First-principles data

At the RPBE level, a two-dimensional crystal of HfZrSeS3O2 (under -2% of biaxial strain in its plane) (remark: doubtful) shows an electron affinity of 3.99 eV. At the rVV10 level, the (110) face of gray tin (Sn) (11.7 Å film, hydrogen-capped) shows an electron affinity of 4.61 eV. At the r²SCAN+rVV10 level, a sheet of CrBr3 (space group R-3) (1 layer) shows an electron affinity of 4.81 eV. According to GGA-PBE, a two-dimensional crystal of GeBi2Te4 (remark: doubtful) has an electron affinity of 4.29 eV.